transition-state theory on r2SCAN+rVV10 run on single Cu adatom on the Cu_0.75Au_0.25 surface alloy on Cu(111) (alloyed in the top layer only) (remark: not checked against measurements; the added element's arrangement is assumed) finished: Γ_hop per path in the easiest direction at 25 °C = 2.9e+07 s⁻¹, Γ_hop per path in the easiest direction at 100 °C = 2.7e+08 s⁻¹, Γ_hop per path in the easiest direction at 250 °C = 3.4e+09 s⁻¹, Γ_hop per path in the easiest direction at 400 °C = 1.4e+10 s⁻¹